First-principles data

Compound & Case & Theory & Remark & Initial-state Ge 2p core-level binding-energy shift relative to the perfect crystal, averaged over 4 atoms 2.5 Å from the defect center [eV] & Initial-state Ge 2p core-level binding-energy shift relative to the perfect crystal, averaged over 2 atoms 2.8 Å from the defect center [eV] & Initial-state Ge 2p core-level binding-energy shift relative to the perfect crystal, averaged over 4 atoms 2.9 Å from the defect center [eV] & Initial-state Ge 2p core-level binding-energy shift relative to the perfect crystal, averaged over 5 atoms 4.7 Å from the defect center [eV] \\
\hline
Ge & Cu$_\text{i}$ defect, using measured cell parameters, net charge +1 & r2SCAN & such values missed their lab check; one k-point can split like atoms by about 0.3 eV & 0.34 & 0.32 & 0.31 & 0.19 \\